Computed values

* NaCaI3 (P-6c2): r²SCAN+rVV10 zz component of the Na electric-field-gradient tensor in its principal axis system -0.07 ×10²¹ V/m², (V_xx − V_yy)/V_zz at the Na site 0.00, absolute value of eQV_zz/h at the sodium nucleus 0.177 MHz, Na NQR frequency ν_NQR (highest line) 0.088 MHz, zz component of the Ca electric-field-gradient tensor in its principal axis system -0.53 ×10²¹ V/m², (V_xx − V_yy)/V_zz at the Ca site 0.00
* LaCo6As4 (P-6m2): r²SCAN zz component of the La electric-field-gradient tensor in its principal axis system -6.69 ×10²¹ V/m², (V_xx − V_yy)/V_zz at the La site 0.02, absolute value of eQV_zz/h at the lanthanum nucleus 33.3 MHz, La NQR frequency ν_NQR (highest line) 7.14 MHz
* double perovskite Ba2HoSbO6: r²SCAN zz component of the Ba electric-field-gradient tensor in its principal axis system 0.00 ×10²¹ V/m², zz component of the Ho electric-field-gradient tensor in its principal axis system 0.00 ×10²¹ V/m², zz component of the Sb electric-field-gradient tensor in its principal axis system 0.00 ×10²¹ V/m², zz component of the O electric-field-gradient tensor in its principal axis system 6.57 ×10²¹ V/m², (V_xx − V_yy)/V_zz at the O site 0.00, absolute value of eQV_zz/h at the oxygen nucleus 4.07 MHz
* Ca2GaSi3 (Imm2): r²SCAN zz component of the Ga electric-field-gradient tensor in its principal axis system -1.53 ×10²¹ V/m², (V_xx − V_yy)/V_zz at the Ga site 0.38, absolute value of eQV_zz/h at the gallium nucleus 6.31 MHz, Ga NQR frequency ν_NQR (highest line) 3.23 MHz
* CrIr (Pnma): r²SCAN zz component of the Cr electric-field-gradient tensor in its principal axis system 1.44 ×10²¹ V/m², (V_xx − V_yy)/V_zz at the Cr site 0.62, absolute value of eQV_zz/h at the chromium nucleus 5.23 MHz, Cr NQR frequency ν_NQR (highest line) 2.77 MHz
* Mg6PdPt5 (Cmmm): r²SCAN zz component of the Pd electric-field-gradient tensor in its principal axis system 7.07 ×10²¹ V/m², (V_xx − V_yy)/V_zz at the Pd site 0.03, absolute value of eQV_zz/h at the palladium nucleus 113 MHz, Pd NQR frequency ν_NQR (highest line) 33.9 MHz
* ScPuF6 (Fm-3m): r²SCAN+U zz component of the Sc electric-field-gradient tensor in its principal axis system -0.55 ×10²¹ V/m², (V_xx − V_yy)/V_zz at the Sc site 0.00, absolute value of eQV_zz/h at the scandium nucleus 2.93 MHz, Sc NQR frequency ν_NQR (highest line) 0.627 MHz, zz component of the F electric-field-gradient tensor in its principal axis system 5.17 ×10²¹ V/m², (V_xx − V_yy)/V_zz at the F site 0.03
* melilite-type Pr2Be2GeO7: r²SCAN zz component of the Be electric-field-gradient tensor in its principal axis system -0.49 ×10²¹ V/m², (V_xx − V_yy)/V_zz at the Be site 0.59, absolute value of eQV_zz/h at the beryllium nucleus 0.622 MHz, Be NQR frequency ν_NQR (highest line) 0.329 MHz, zz component of the Ge electric-field-gradient tensor in its principal axis system 2.18 ×10²¹ V/m², (V_xx − V_yy)/V_zz at the Ge site 0.00